[SevenNet-0 (machine-learned potential)] hexagonal TaAl2 [P6222, no. 180], pressure: 10 GPa: volume = 15.7 Å³ per atom
[PBEsol] tetragonal Li2TlGaTe4 [I-4, no. 82] (remark: doubtful): static dielectric constant = 12.8
[SCAN+rVV10] LuSeF [P4/nmm]: volume = 16.4 Å³ per atom
[LDA] tetragonal MoIr2Cu [I4/mmm, no. 139]: volume = 13.5 Å³ per atom
[PBEsol] orthorhombic ordered Sn0.25Si0.75O2 [Immm, no. 71]: volume = 8.9 Å³ per atom
[r2SCAN] trigonal Mn2FeC6As6 [P-31m, no. 162]: largest spin moment on one atom = 4.303 μB
[HSE06] rhombohedral ordered Cd0.2Hg0.2Zn0.6Se [R3m, no. 160], same cell size and shape as CdHgZn3S5: calculated smallest direct gap = 1.596 eV
[HSE06] CaSrNF [R3m]: calculated smallest direct gap = 2.710 eV
[r2SCAN] tetragonal La2GeMoO8 [I-4, no. 82]: volume = 13.7 Å³ per atom
[RPA@r2SCAN] hexagonal HfPtAl [P63/mmc, no. 194]: formation energy = -0.93 eV per atom
[GFN1-xTB (tight binding)] Ga2Al2BAs5 [R3m], +0.5% biaxial strain in the (10-10) plane: energy relative to the unstrained cell = 0.410 meV/atom, mean in-plane stress, positive in tension = 0.625 GPa
[PBEsol] rhombohedral LaCuO3 [R-3c, no. 167]: calculated band gap = 0.00 eV
[PBEsol] monoclinic ordered Zr2In0.5Ga0.5 [C2/m, no. 12]: density of states within about 0.2 eV of the Fermi level = 0.760 states/eV per atom, shear modulus (Hill average) = 51.42 GPa, Young's modulus (Hill average) = 132.9 GPa, Poisson's ratio (Hill average) = 0.292, longitudinal speed of sound in a polycrystal = 4.884 km/s, transverse speed of sound in a polycrystal = 2.646 km/s
[WC] Al2Sc2Zr [I4/mmm]: density of states within about 0.2 eV of the Fermi level = 0.973 states/eV per atom
[LDA] trigonal AlBN2 [P3m1, no. 156], +1% biaxial (0001) strain at constant perpendicular cell length: calculated band gap = 4.21 eV
[r2SCAN] tetragonal BeZn4Te5 [I-4m2, no. 119]: formation energy = -0.53 eV per atom